First-principles data

Ti4C3N in R-3m; r2SCAN; attenuation length at a wavelength of 30.4 nm from time-dependent DFT 12.4 nm; attenuation length at a wavelength of 58.4 nm from time-dependent DFT 5.8 nm; TDDFT reflectance at 30.4 nm 1.07 %; TDDFT reflectance at 58.4 nm 24.7 %